First-principles data

DFT-PBEsol run on orthorhombic ZrNb3Si2Ge2 in Pmm2, +1.6% biaxial strain in the (001) plane finished: lattice parameter a = 3.663 angstrom, length of lattice vector b = 7.808 angstrom, c = 4.689 angstrom, density = 7.075 g/cc, mean nearest-neighbor separation = 2.665 angstrom, shortest bond length from Nb to its first coordination sphere = 2.644 angstrom
DFT-r2SCAN run on hexagonal GeSiO4 in P-6m2, at 2 GPa finished: lattice parameter a = 5.390 angstrom, c = 8.797 angstrom, density = 2.472 g/cc, mean nearest-neighbor separation = 1.623 angstrom, shortest bond length from Ge to its first coordination sphere = 1.704 angstrom, longest Ge–X distance (X = first-shell neighbor) = 1.705 angstrom